Simulation summary

Calculations on orthorhombic Y₃O₂(SeO₃)₂Cl (Pnma, No. 62) (at T = 600 K) with r2SCAN yield an intragranular κ_lat along the a axis (grain size 100 nm) of 1.2 W/m-K, a lattice thermal conductivity κL of an individual 100 nm crystallite along the b axis of 0.99 W/m-K and a single-grain lattice thermal conductivity κl (c axis, 100 nm grain) of 1.1 W/m-K.
With r2SCAN, we obtain for rhombohedral Li₄SrBi₂ (R3̄m, No. 166) (at T = 300 K) an intragranular κ_lat along the a axis (grain size 100 nm) of 2.0 W/m-K, a lattice thermal conductivity κL of an individual 100 nm crystallite along the b axis of 2.0 W/m-K and a single-grain lattice thermal conductivity κl (c axis, 100 nm grain) of 1.0 W/m-K.
Calculations on hexagonal Tl₃AsO₄ (P6₃, No. 173) (at T = 300 K) with r2SCAN yield an intragranular κ_lat along the a axis (grain size 100 nm) of 0.42 W/m-K, a lattice thermal conductivity κL of an individual 100 nm crystallite along the b axis of 0.42 W/m-K and a single-grain lattice thermal conductivity κl (c axis, 100 nm grain) of 0.88 W/m-K.
Calculations on orthorhombic CaAl₄Te₇ (Pmn2₁, No. 31) (at T = 600 K) with r2SCAN+rVV10 yield an intragranular κ_lat along the a axis (grain size 100 nm) of 0.49 W/m-K, a lattice thermal conductivity κL of an individual 100 nm crystallite along the b axis of 0.72 W/m-K and a single-grain lattice thermal conductivity κl (c axis, 100 nm grain) of 0.74 W/m-K.
Calculations on monoclinic Sn₂P₂Se₆ (P2₁/c, No. 14) (at T = 300 K) with r2SCAN+rVV10 yield an intragranular κ_lat along the a axis (grain size 100 nm) of 0.51 W/m-K, a lattice thermal conductivity κL of an individual 100 nm crystallite along the b axis of 0.35 W/m-K and a single-grain lattice thermal conductivity κl (c axis, 100 nm grain) of 0.44 W/m-K.
With r2SCAN, we obtain for trigonal Sr₃Ga₃SbSi₂O₁₄ (P321, No. 150) (at T = 300 K) an intragranular κ_lat along the a axis (grain size 100 nm) of 1.4 W/m-K, a lattice thermal conductivity κL of an individual 100 nm crystallite along the b axis of 1.4 W/m-K and a single-grain lattice thermal conductivity κl (c axis, 100 nm grain) of 2.4 W/m-K.
With r2SCAN, we obtain for orthorhombic ZnGeAsP (I2₁2₁2₁, No. 24) (at T = 300 K) an intragranular κ_lat along the a axis (grain size 100 nm) of 7.6 W/m-K, a lattice thermal conductivity κL of an individual 100 nm crystallite along the b axis of 8.1 W/m-K and a single-grain lattice thermal conductivity κl (c axis, 100 nm grain) of 6.8 W/m-K.
With r2SCAN, we obtain for PrSF (P4/nmm) (at 300 K) an intragranular κ_lat along the a axis (grain size 100 nm) of 4.1 W/m-K, a lattice thermal conductivity κL of an individual 100 nm crystallite along the b axis of 4.1 W/m-K and a single-grain lattice thermal conductivity κl (c axis, 100 nm grain) of 3.5 W/m-K.
Calculations on trigonal SrMg₂F₆ (P3̄1m, No. 162) (at T = 300 K) with r2SCAN yield an intragranular κ_lat along the a axis (grain size 100 nm) of 4.5 W/m-K, a lattice thermal conductivity κL of an individual 100 nm crystallite along the b axis of 4.5 W/m-K and a single-grain lattice thermal conductivity κl (c axis, 100 nm grain) of 3.3 W/m-K.
Calculations on triclinic V₂Si₄O₁₁ (P1̄, No. 2) (at T = 300 K) with r2SCAN+U yield an intragranular κ_lat along the a axis (grain size 100 nm) of 3.0 W/m-K, a lattice thermal conductivity κL of an individual 100 nm crystallite along the b axis of 2.0 W/m-K and a single-grain lattice thermal conductivity κl (c axis, 100 nm grain) of 2.4 W/m-K.
With r2SCAN, we obtain for trigonal CaGeWO₆ (P3̄1c, No. 163) (at T = 600 K) an intragranular κ_lat along the a axis (grain size 100 nm) of 2.6 W/m-K, a lattice thermal conductivity κL of an individual 100 nm crystallite along the b axis of 2.6 W/m-K and a single-grain lattice thermal conductivity κl (c axis, 100 nm grain) of 1.4 W/m-K.
With r2SCAN+U, we obtain for rhombohedral CrMoO₃ (R3̄, No. 148) (at T = 300 K) an intragranular κ_lat along the a axis (grain size 100 nm) of 14 W/m-K, a lattice thermal conductivity κL of an individual 100 nm crystallite along the b axis of 14 W/m-K and a single-grain lattice thermal conductivity κl (c axis, 100 nm grain) of 16 W/m-K.